compound	case	theory	remark	total Bader charge of the incoming gas-phase atoms with the products adsorbed [e]
pristine InP(110)	reaction In(CH3)3(g) → In(CH3)2* + CH3* (dissociative adsorption; In(CH3)2 goes to the P atom and CH3 to the In atom) at two top atoms that face each other across a trough (bare In and bare P), slab area 1.47 nm² per cell	r²SCAN+rVV10	charges from the smooth valence density	0.09